Simulation summary

## SrSn5 in Immm
PET-MAD-S 1.6 (machine-learned potential) results
compression modulus: 39 GPa

## ordered InGaS0.5Te2.5 in Cm, (010) face, 4.2 Å thick film
r2SCAN results
E_vac − E_CBM: 4.2 eV

## altaite (PbTe), tantalum substitutional on lead, substituted fraction x = 1/16
PBE0 results
remark: doubtful
calculated max. energy gap near E_F: 0.927 eV
calculated energy separation between the highest filled and lowest empty states: 0.927 eV
measured: undoped PbTe (Fm-3m): band gap = 0.3 eV (298 K)

## BaPdBiSb in Cmcm
HSE06 results
remark: doubtful: it includes the strain energy of another functional's geometry
enthalpy of formation: -0.9 eV/atom